First-principles data

According to r2SCAN+U, SrCoO2 (Cmcm) has a mass per unit volume of 5.39 g/cm^3. At the r2SCAN+rVV10 level, NbTaTe (No. 129) shows a mass per unit volume of 10.29 g/cm^3, an energy above the convex hull of competing phases of 75 meV atom⁻¹, a cohesive energy per atom of 6.14 eV/atom and a total density of states (TDOS) at E_F of 0.76 per eV per atom. At the DFT-r2SCAN level, LiPbBO3 (P3) shows a mass per unit volume of 5.12 g/cm^3, an energy above the convex hull of competing phases of 44 meV atom⁻¹ and a cohesive energy per atom of 5.26 eV/atom. At the r2SCAN+U level, Co4BaRa3O12 (No. 8) shows a mass per unit volume of 7.76 g/cm^3 and an energy above the convex hull of competing phases of 121 meV atom⁻¹. At the DFT-r2SCAN level, Sr3La2Al2O8(O2) (I4/mmm) shows a mass per unit volume of 5.62 g/cm^3 and a cohesive energy per atom of 6.06 eV/atom. According to DFT-r2SCAN, TlY (No. 63) has a mass per unit volume of 8.57 g/cm^3, an energy above the convex hull of competing phases of -23 meV atom⁻¹, a cohesive energy per atom of 3.59 eV/atom and a total density of states (TDOS) at E_F of 0.75 per eV per atom. At the r2SCAN+rVV10 level, Hg2LiCsBr6 (No. 1) shows a mass per unit volume of 5.24 g/cm^3 and a cohesive energy per atom of 2.36 eV/atom. At the DFT-r2SCAN level, CuMg (No. 221) shows a mass per unit volume of 4.81 g/cm^3, an energy above the convex hull of competing phases of 50 meV atom⁻¹, a cohesive energy per atom of 2.86 eV/atom and a total density of states (TDOS) at E_F of 0.28 per eV per atom. According to DFT-r2SCAN, NiCoS4 (P21/c) has a mass per unit volume of 4.61 g/cm^3, a cohesive energy per atom of 3.96 eV/atom and a total density of states (TDOS) at E_F of 0.27 per eV per atom. At the r2SCAN+D4 level, PBrCl4 (R3m) shows a mass per unit volume of 2.28 g/cm^3 and an energy above the convex hull of competing phases of 23 meV atom⁻¹. According to DFT-r2SCAN, rutile cobalt difluoride has a mass per unit volume of 4.64 g/cm^3, an energy above the convex hull of competing phases of -259 meV atom⁻¹ and a cohesive energy per atom of 4.41 eV/atom. As measured, it has a density of 4.46 g/cm³ (298 K) and a cohesive energy of 4.37 eV per atom (heats of formation). At the DFT-r2SCAN level, CuLiSi (No. 63) shows a mass per unit volume of 4.13 g/cm^3, a cohesive energy per atom of 3.58 eV/atom and a total density of states (TDOS) at E_F of 0.227 per eV per atom. At the DFT-r2SCAN level, beta-Si3N4 (P63/m) shows a mass per unit volume of 3.20 g/cm^3, an energy above the convex hull of competing phases of -500 meV atom⁻¹ and a cohesive energy per atom of 6.02 eV/atom. In experiments on Si3N4 (P63/m), the density is 3.2 g/cm³ (β, whisker). In experiments on Si3N4 (α, P31c), the cohesive energy is 3993.2 kJ/mol, or 5.9124 eV per atom. At the DFT-r2SCAN level, Sr2Li11N5 (No. 65) shows a mass per unit volume of 2.24 g/cm^3 and an energy above the convex hull of competing phases of 9 meV atom⁻¹. According to r2SCAN+U, Cs3NiO2(O2)2 (P1) has a mass per unit volume of 3.97 g/cm^3 and an energy above the convex hull of competing phases of 33 meV atom⁻¹. At the DFT-PBE level, monoclinic LiMnO2 (C2/m) shows a mass per unit volume of 4.11 g/cm^3, an energy above the convex hull of competing phases of 8 meV atom⁻¹ and a cohesive energy per atom of 4.80 eV/atom. Experiment gives LiMnO2 (orthorhombic, Pmmn) a density of 4.2 g/cm³. According to DFT-PBE, GdGaTeO6 (P-31c) has a mass per unit volume of 6.42 g/cm^3, an energy above the convex hull of competing phases of -32 meV atom⁻¹ and a cohesive energy per atom of 5.03 eV/atom. According to DFT-PBE, AlCu2BS4 (No. 31) has a mass per unit volume of 3.70 g/cm^3, an energy above the convex hull of competing phases of 24 meV atom⁻¹ and a cohesive energy per atom of 4.18 eV/atom. According to DFT-r2SCAN, BeB11C3 (No. 8) has a mass per unit volume of 2.42 g/cm^3, a cohesive energy per atom of 6.31 eV/atom and a total density of states (TDOS) at E_F of 0.21 per eV per atom. According to r2SCAN+D4, PtOF2 (No. 11) has a mass per unit volume of 8.21 g/cm^3. At the DFT-r2SCAN level, NiReP (No. 62) shows a mass per unit volume of 12.84 g/cm^3, a cohesive energy per atom of 5.47 eV/atom and a total density of states (TDOS) at E_F of 0.35 per eV per atom. According to DFT-r2SCAN, CuFeP (No. 129) has a mass per unit volume of 6.92 g/cm^3, a cohesive energy per atom of 4.17 eV/atom and a total density of states (TDOS) at E_F of 0.196 per eV per atom. At the DFT-r2SCAN level, strontium tungstate (No. 141) shows a mass per unit volume of 5.49 g/cm^3, an energy above the convex hull of competing phases of 49 meV atom⁻¹ and a cohesive energy per atom of 6.36 eV/atom. In the lab, SrWO4 (tetragonal, I41/a) shows a density of 6.372 g/cm³ (X-ray). At the DFT-r2SCAN level, ThS (Fm-3m) shows a mass per unit volume of 9.36 g/cm^3, an energy above the convex hull of competing phases of -126 meV atom⁻¹, a cohesive energy per atom of 6.49 eV/atom and a total density of states (TDOS) at E_F of 0.63 per eV per atom. Experiment gives it a density of 9.56 g/cm³ (cubic) and a cohesive energy of 6.55 eV per atom (heat of atomization).